Calculated properties

We ran PBEsol on orthorhombic V₆Si₅ (Ibam, orthorhombic) and found that its bulk modulus B is 201 GPa.
When the (10-12) surface of Zr2TiC3 (P-3m1) is calculated with r2SCAN, the workfunction is 4.18 eV.
When tetragonal TaPt₆Zn (P4/mmm, tetragonal) is calculated with r2SCAN, the net magnetic moment μ is 0.00 Bohr magnetons per atom.
When a (100) slab of kesterite AgCuZnSnS₄ is calculated with r2SCAN+rVV10, the surface formation energy is 0.77 J/m^2.